Crystal; Space group; System; Theory; Remark; Specific surface energy [J m⁻²]
ordered In0.2Al0.8P0.2Sb0.8; No. 82; (100) surface plane, film thickness 19.2 Å; r2SCAN meta-GGA; -; 1.03
LiLuSTe; P3m1; (11-20) surface, 12.2 Å film; AM05; doubtful: it includes the strain energy of another functional's geometry; 0.58
ZrAsS; No. 71; (100) surface plane, film thickness 7.2 Å; r2SCAN meta-GGA; -; 1.30
Ni2Zr3Ge4; No. 12; (010) surface plane, film thickness 4.0 Å; DFT (PBEsol); -; 1.65
Mg4Y3Cu2; C2/m; (100) surface, 7.7 Å film; PET-OMAD-S (machine-learned potential); -; 0.78
LiAuC2; No. 187; (11-20) surface plane, film thickness 9.4 Å; PET-OMat-S (machine-learned potential); -; 0.19
YAgSnTe3; No. 11; (010) surface plane, film thickness 8.5 Å; vdW-DF2; doubtful: it includes the strain energy of another functional's geometry; 0.28
ScNiSn; Pnma; (100) surface, 13.2 Å film; HSE06 hybrid DFT; doubtful: it includes the strain energy of another functional's geometry; 1.66